* orthorhombic (Pca2_1) Hf0.5Zr0.5O2(001) ferroelectric capacitor with W(110) electrodes at zero bias, 8 cation planes thick, ordered alloy, bcc W strained to fit the film, abrupt single-domain model, polarization counted from cubic fluorite, with 1 O added for each outermost cation at its top interface, at the bottom electrode: PBEsol on r2SCAN+rVV10 geometries (remark: the same calculation in r2SCAN+rVV10 missed its lab check; includes any change in the interface's bonding) change in the electron barrier on polarization switching (pointing away from the electrode minus toward it) -0.38 eV